| compound | symmetry | case | theory | remark | result |
|---|---|---|---|---|---|
| K2Se3 | Cmc21 | electrons | HSE06+SOC | - | Seebeck coefficient at 900 K and a carrier concentration of 1e+18 cm⁻³ -613 uV/K; Seebeck coefficient at 900 K and a carrier concentration of 1e+19 cm⁻³ -416 uV/K; Seebeck coefficient at 900 K and a carrier concentration of 1e+20 cm⁻³ -222 uV/K; Seebeck coefficient at 900 K and a carrier concentration of 1e+21 cm⁻³ -56 uV/K |
| Sr3Al3N5 | P-1 | holes | r²SCAN+SOC | - | Seebeck coefficient at 900 K and a carrier concentration of 1e+18 cm⁻³ 773 uV/K; Seebeck coefficient at 900 K and a carrier concentration of 1e+19 cm⁻³ 575 uV/K; Seebeck coefficient at 900 K and a carrier concentration of 1e+20 cm⁻³ 377 uV/K; Seebeck coefficient at 900 K and a carrier concentration of 1e+21 cm⁻³ 179 uV/K |
| monoclinic Bi7O5F11 | C2, #5 | p-type transport | HSE06+SOC | The holes are so heavy that they may hop rather than move in bands, which the calculation assumes | Seebeck coefficient at 900 K and a carrier concentration of 1e+18 cm⁻³ 805 uV/K; Seebeck coefficient at 900 K and a carrier concentration of 1e+19 cm⁻³ 606 uV/K; Seebeck coefficient at 900 K and a carrier concentration of 1e+20 cm⁻³ 408 uV/K; Seebeck coefficient at 900 K and a carrier concentration of 1e+21 cm⁻³ 207 uV/K |
| monoclinic caesium tetrachloroaurate (CsAuCl4) | C2/c, #15 | p-type transport | HSE06+SOC | - | Seebeck coefficient at 900 K and a carrier concentration of 1e+18 cm⁻³ 812 uV/K; Seebeck coefficient at 900 K and a carrier concentration of 1e+19 cm⁻³ 614 uV/K; Seebeck coefficient at 900 K and a carrier concentration of 1e+20 cm⁻³ 415 uV/K; Seebeck coefficient at 900 K and a carrier concentration of 1e+21 cm⁻³ 217 uV/K |
| Cd4Al6O12S | I-43m | holes | r²SCAN+SOC | The holes are so heavy that they may hop rather than move in bands, which the calculation assumes | Seebeck coefficient at 900 K and a carrier concentration of 1e+18 cm⁻³ 945 uV/K; Seebeck coefficient at 900 K and a carrier concentration of 1e+19 cm⁻³ 747 uV/K; Seebeck coefficient at 900 K and a carrier concentration of 1e+20 cm⁻³ 549 uV/K; Seebeck coefficient at 900 K and a carrier concentration of 1e+21 cm⁻³ 350 uV/K |
| monoclinic HfTiS6 | Pm, #6 | conduction electrons | HSE06+SOC | - | Seebeck coefficient at 900 K and a carrier concentration of 1e+18 cm⁻³ -662 uV/K; Seebeck coefficient at 900 K and a carrier concentration of 1e+19 cm⁻³ -465 uV/K; Seebeck coefficient at 900 K and a carrier concentration of 1e+20 cm⁻³ -269 uV/K; Seebeck coefficient at 900 K and a carrier concentration of 1e+21 cm⁻³ -96 uV/K |
| monoclinic BiAlS3 | P21/c, #14 | p-type transport | HSE06+SOC | - | Seebeck coefficient at 900 K and a carrier concentration of 1e+18 cm⁻³ 768 uV/K; Seebeck coefficient at 900 K and a carrier concentration of 1e+19 cm⁻³ 569 uV/K; Seebeck coefficient at 900 K and a carrier concentration of 1e+20 cm⁻³ 372 uV/K; Seebeck coefficient at 900 K and a carrier concentration of 1e+21 cm⁻³ 184 uV/K |
| Mg3CdO4 | Pmn21 | holes | r²SCAN+SOC | - | Seebeck coefficient at 900 K and a carrier concentration of 1e+18 cm⁻³ 859 uV/K; Seebeck coefficient at 900 K and a carrier concentration of 1e+19 cm⁻³ 661 uV/K; Seebeck coefficient at 900 K and a carrier concentration of 1e+20 cm⁻³ 462 uV/K; Seebeck coefficient at 900 K and a carrier concentration of 1e+21 cm⁻³ 265 uV/K |
| orthorhombic Ru2Ge3 | - | p-type transport | HSE06 | - | Seebeck coefficient at 900 K and a carrier concentration of 1e+18 cm⁻³ 431 uV/K; Seebeck coefficient at 900 K and a carrier concentration of 1e+19 cm⁻³ 278 uV/K; Seebeck coefficient at 900 K and a carrier concentration of 1e+20 cm⁻³ 117 uV/K |
| FeZrTe | F-43m | holes | r²SCAN+SOC | The undoped crystal's own electrons and holes change the coefficient by 10 μV/K or more up to 10¹⁸ per cm³ at 900 K, and the second set's often at heavier doping and lower temperature too. Those values hang on the gap, and on giving electrons and holes the same relaxation time. r2SCAN usually makes a gap too narrow. HSE06 gives these bands a gap of 1.77 eV | Seebeck coefficient at 900 K and a carrier concentration of 1e+18 cm⁻³ 729 uV/K; Seebeck coefficient at 900 K and a carrier concentration of 1e+19 cm⁻³ 622 uV/K; Seebeck coefficient at 900 K and a carrier concentration of 1e+20 cm⁻³ 426 uV/K; Seebeck coefficient at 900 K and a carrier concentration of 1e+21 cm⁻³ 233 uV/K |
| CdI2-type MgI2 | P-3m1 | electrons | HSE06+SOC | - | Seebeck coefficient at 900 K and a carrier concentration of 1e+18 cm⁻³ -708 uV/K; Seebeck coefficient at 900 K and a carrier concentration of 1e+19 cm⁻³ -510 uV/K; Seebeck coefficient at 900 K and a carrier concentration of 1e+20 cm⁻³ -313 uV/K; Seebeck coefficient at 900 K and a carrier concentration of 1e+21 cm⁻³ -127 uV/K |
| tetragonal TlSn2Br5 | I4/mcm, #140 | p-type transport | HSE06+SOC | - | Seebeck coefficient at 900 K and a carrier concentration of 1e+18 cm⁻³ 771 uV/K; Seebeck coefficient at 900 K and a carrier concentration of 1e+19 cm⁻³ 572 uV/K; Seebeck coefficient at 900 K and a carrier concentration of 1e+20 cm⁻³ 374 uV/K; Seebeck coefficient at 900 K and a carrier concentration of 1e+21 cm⁻³ 179 uV/K |
| monoclinic LiOH·H2O | C2/m, #12 | conduction electrons | r²SCAN+SOC | - | Seebeck coefficient at 900 K and a carrier concentration of 1e+18 cm⁻³ -562 uV/K; Seebeck coefficient at 900 K and a carrier concentration of 1e+19 cm⁻³ -365 uV/K; Seebeck coefficient at 900 K and a carrier concentration of 1e+20 cm⁻³ -179 uV/K |
| orthorhombic HgZn2S3 | Fdd2, #43 | conduction electrons | r²SCAN+SOC | - | Seebeck coefficient at 900 K and a carrier concentration of 1e+18 cm⁻³ -407 uV/K; Seebeck coefficient at 900 K and a carrier concentration of 1e+19 cm⁻³ -218 uV/K; Seebeck coefficient at 900 K and a carrier concentration of 1e+20 cm⁻³ -80 uV/K |
| orthorhombic Ba2CaWN4 | Fddd, #70 | conduction electrons | r²SCAN+SOC | - | Seebeck coefficient at 900 K and a carrier concentration of 1e+18 cm⁻³ -729 uV/K; Seebeck coefficient at 900 K and a carrier concentration of 1e+19 cm⁻³ -531 uV/K; Seebeck coefficient at 900 K and a carrier concentration of 1e+20 cm⁻³ -334 uV/K; Seebeck coefficient at 900 K and a carrier concentration of 1e+21 cm⁻³ -141 uV/K |
| fibrous red elemental phosphorus | P-1, #2 | conduction electrons | r²SCAN+SOC | - | Seebeck coefficient at 900 K and a carrier concentration of 1e+18 cm⁻³ -735 uV/K; Seebeck coefficient at 900 K and a carrier concentration of 1e+19 cm⁻³ -536 uV/K; Seebeck coefficient at 900 K and a carrier concentration of 1e+20 cm⁻³ -338 uV/K; Seebeck coefficient at 900 K and a carrier concentration of 1e+21 cm⁻³ -144 uV/K |
| monoclinic diselenium pentoxide (Se2O5) | P21/c, #14 | p-type transport | HSE06+SOC | - | Seebeck coefficient at 900 K and a carrier concentration of 1e+18 cm⁻³ 760 uV/K; Seebeck coefficient at 900 K and a carrier concentration of 1e+19 cm⁻³ 562 uV/K; Seebeck coefficient at 900 K and a carrier concentration of 1e+20 cm⁻³ 364 uV/K; Seebeck coefficient at 900 K and a carrier concentration of 1e+21 cm⁻³ 176 uV/K |
| orthorhombic Ba3MgGe2 | Ibam, #72 | conduction electrons | r²SCAN+SOC | The undoped crystal's own electrons and holes change the coefficient by 10 μV/K or more up to 10¹⁹ per cm³ at 600 K and up to 10²⁰ at 900 K, and the second set's often at heavier doping and lower temperature too. Those values hang on the gap, and on giving electrons and holes the same relaxation time. r2SCAN usually makes a gap too narrow. HSE06 gives these bands a gap of 0.46 eV | Seebeck coefficient at 900 K and a carrier concentration of 1e+18 cm⁻³ -99 uV/K; Seebeck coefficient at 900 K and a carrier concentration of 1e+19 cm⁻³ -138 uV/K; Seebeck coefficient at 900 K and a carrier concentration of 1e+20 cm⁻³ -198 uV/K; Seebeck coefficient at 900 K and a carrier concentration of 1e+21 cm⁻³ -116 uV/K |
| rhombohedral HgInPSe | R3m, #160 | p-type transport | r²SCAN+SOC | The undoped crystal's own electrons and holes change the coefficient by 10 μV/K or more up to 10¹⁸ per cm³ at 300 K, up to 10¹⁹ at 600 K and up to 10¹⁹ at 900 K, and the second set's often at heavier doping and lower temperature too. Those values, of which some even have their sign reversed, hang on the gap, and on giving electrons and holes the same relaxation time. r2SCAN usually makes a gap too narrow. HSE06 gives these bands a gap of 0.55 eV | Seebeck coefficient at 900 K and a carrier concentration of 1e+18 cm⁻³ -88 uV/K; Seebeck coefficient at 900 K and a carrier concentration of 1e+19 cm⁻³ 133 uV/K; Seebeck coefficient at 900 K and a carrier concentration of 1e+20 cm⁻³ 260 uV/K; Seebeck coefficient at 900 K and a carrier concentration of 1e+21 cm⁻³ 117 uV/K |
| YAl2N3 | Cmc21 | electrons | HSE06+SOC | - | Seebeck coefficient at 900 K and a carrier concentration of 1e+18 cm⁻³ -584 uV/K; Seebeck coefficient at 900 K and a carrier concentration of 1e+19 cm⁻³ -387 uV/K; Seebeck coefficient at 900 K and a carrier concentration of 1e+20 cm⁻³ -199 uV/K; Seebeck coefficient at 900 K and a carrier concentration of 1e+21 cm⁻³ -69 uV/K |
| monoclinic silver zinc phosphate (AgZnPO4) | P21/c, #14 | conduction electrons | HSE06+SOC | - | Seebeck coefficient at 900 K and a carrier concentration of 1e+18 cm⁻³ -546 uV/K; Seebeck coefficient at 900 K and a carrier concentration of 1e+19 cm⁻³ -350 uV/K; Seebeck coefficient at 900 K and a carrier concentration of 1e+20 cm⁻³ -166 uV/K |
| monoclinic molybdic anhydride (MoO3) | Pc, #7 | conduction electrons | r²SCAN+SOC | - | Seebeck coefficient at 900 K and a carrier concentration of 1e+18 cm⁻³ -788 uV/K; Seebeck coefficient at 900 K and a carrier concentration of 1e+19 cm⁻³ -590 uV/K; Seebeck coefficient at 900 K and a carrier concentration of 1e+20 cm⁻³ -392 uV/K; Seebeck coefficient at 900 K and a carrier concentration of 1e+21 cm⁻³ -202 uV/K |
| orthorhombic CaSn2O3 | Pnma, #62 | p-type transport | r²SCAN+SOC | - | Seebeck coefficient at 900 K and a carrier concentration of 1e+18 cm⁻³ 734 uV/K; Seebeck coefficient at 900 K and a carrier concentration of 1e+19 cm⁻³ 536 uV/K; Seebeck coefficient at 900 K and a carrier concentration of 1e+20 cm⁻³ 338 uV/K; Seebeck coefficient at 900 K and a carrier concentration of 1e+21 cm⁻³ 148 uV/K |
| rhombohedral HgCdTe2 | R3m, #160 | p-type transport | r²SCAN+SOC | The undoped crystal's own electrons and holes change the coefficient by 10 μV/K or more up to 10¹⁹ per cm³ at 300 K, up to 10¹⁹ at 600 K and up to 10²⁰ at 900 K, and the second set's often at heavier doping and lower temperature too. Those values, of which some even have their sign reversed, hang on the gap, and on giving electrons and holes the same relaxation time. r2SCAN can close a real gap. HSE06 gives these bands a gap of 0.32 eV | Seebeck coefficient at 900 K and a carrier concentration of 1e+18 cm⁻³ -56 uV/K; Seebeck coefficient at 900 K and a carrier concentration of 1e+19 cm⁻³ 33 uV/K; Seebeck coefficient at 900 K and a carrier concentration of 1e+20 cm⁻³ 196 uV/K; Seebeck coefficient at 900 K and a carrier concentration of 1e+21 cm⁻³ 82 uV/K |
| C4H14O6P2Sn | P21/c | electrons | r²SCAN+SOC | - | Seebeck coefficient at 900 K and a carrier concentration of 1e+18 cm⁻³ -740 uV/K; Seebeck coefficient at 900 K and a carrier concentration of 1e+19 cm⁻³ -541 uV/K; Seebeck coefficient at 900 K and a carrier concentration of 1e+20 cm⁻³ -343 uV/K; Seebeck coefficient at 900 K and a carrier concentration of 1e+21 cm⁻³ -145 uV/K |
| Ag3BiCd2O6 | C2/m | electrons | r²SCAN+SOC | The undoped crystal's own electrons and holes change the coefficient by 10 μV/K or more up to 10¹⁹ per cm³ at 300 K, up to 10²⁰ at 600 K and up to 10²⁰ at 900 K, and the second set's often at heavier doping and lower temperature too. Those values, of which some even have their sign reversed, hang on the overlap, and on giving electrons and holes the same relaxation time. r2SCAN can close a real gap. HSE06 gives these bands a gap of 0.76 eV | Seebeck coefficient at 900 K and a carrier concentration of 1e+18 cm⁻³ -12 uV/K; Seebeck coefficient at 900 K and a carrier concentration of 1e+19 cm⁻³ -15 uV/K; Seebeck coefficient at 900 K and a carrier concentration of 1e+20 cm⁻³ -39 uV/K |
| Ga(IO3)3 | P63 | electrons | r²SCAN+SOC | - | Seebeck coefficient at 900 K and a carrier concentration of 1e+18 cm⁻³ -740 uV/K; Seebeck coefficient at 900 K and a carrier concentration of 1e+19 cm⁻³ -541 uV/K; Seebeck coefficient at 900 K and a carrier concentration of 1e+20 cm⁻³ -343 uV/K; Seebeck coefficient at 900 K and a carrier concentration of 1e+21 cm⁻³ -150 uV/K |
| NASICON-type sodium dizirconium tris(phosphate) | - | p-type transport | r²SCAN+SOC | - | Seebeck coefficient at 900 K and a carrier concentration of 1e+18 cm⁻³ 732 uV/K; Seebeck coefficient at 900 K and a carrier concentration of 1e+19 cm⁻³ 534 uV/K; Seebeck coefficient at 900 K and a carrier concentration of 1e+20 cm⁻³ 336 uV/K; Seebeck coefficient at 900 K and a carrier concentration of 1e+21 cm⁻³ 143 uV/K |
| monoclinic SrB2S4 | P21/c, #14 | p-type transport | HSE06+SOC | - | Seebeck coefficient at 900 K and a carrier concentration of 1e+18 cm⁻³ 731 uV/K; Seebeck coefficient at 900 K and a carrier concentration of 1e+19 cm⁻³ 532 uV/K; Seebeck coefficient at 900 K and a carrier concentration of 1e+20 cm⁻³ 334 uV/K; Seebeck coefficient at 900 K and a carrier concentration of 1e+21 cm⁻³ 132 uV/K |
| bertrandite Be4Si2O7(OH)2 | - | p-type transport | HSE06+SOC | - | Seebeck coefficient at 900 K and a carrier concentration of 1e+18 cm⁻³ 833 uV/K; Seebeck coefficient at 900 K and a carrier concentration of 1e+19 cm⁻³ 635 uV/K; Seebeck coefficient at 900 K and a carrier concentration of 1e+20 cm⁻³ 437 uV/K; Seebeck coefficient at 900 K and a carrier concentration of 1e+21 cm⁻³ 240 uV/K |
| orthorhombic BaAg2TiS4 | I222, #23 | p-type transport | HSE06+SOC | - | Seebeck coefficient at 900 K and a carrier concentration of 1e+18 cm⁻³ 519 uV/K; Seebeck coefficient at 900 K and a carrier concentration of 1e+19 cm⁻³ 324 uV/K; Seebeck coefficient at 900 K and a carrier concentration of 1e+20 cm⁻³ 147 uV/K |
| hexagonal BaCa2In6O12 | P-6, #174 | p-type transport | HSE06+SOC | - | Seebeck coefficient at 900 K and a carrier concentration of 1e+18 cm⁻³ 868 uV/K; Seebeck coefficient at 900 K and a carrier concentration of 1e+19 cm⁻³ 670 uV/K; Seebeck coefficient at 900 K and a carrier concentration of 1e+20 cm⁻³ 472 uV/K; Seebeck coefficient at 900 K and a carrier concentration of 1e+21 cm⁻³ 276 uV/K |